Calculated properties

single adatom of Ru on the Cu(111) substrate capped with one pseudomorphic Zn layer by RPBE (remark: the same calculation in r2SCAN+rVV10 missed its lab check on metal adatoms; the adatom is metastable, as it's lower once it enters or rearranges the surface; functionals disagree on its spin; the added element's arrangement is assumed) => adatom adsorption energy, E_ads = E(slab+atom) − E(slab) − E(atom) -3.899 eV